First-principles data

4H-SiC (space group P63mc), Sc on Si's site next to vanadium (V, which isn't a vacancy) on Si's site, 4H polytype, charge 0, on the Si site with 4 C at 1.88 to 1.89 Å and the Si site with 4 C at 1.89 to 1.90 Å, atom: V with 4 C at 1.83 to 1.96 Å, part of the defect by PBEsol ΔSCF on r2SCAN geometries (remark: such values missed their lab check, which had only other elements; less sure, as charge may have moved towards the hole) → 2p binding-energy shift of V with respect to vanadium (V) on a Si site, q = +1 -0.68 eV